DFT results

[hybrid DFT (HSE06)] Ni7Mn8O24 (space group P-3): largest atomic magnetic moment = 2.57 μB, magnetization = 0.25 T, magnetic energy difference ΔE = E_other − EFM (lowest-energy other order) = -68 meV per magnetic atom